First-principles data

We ran r²SCANh on BiLi4S8SbSc2 (space group P-1) and found that its theoretical Eg is 1.9 eV.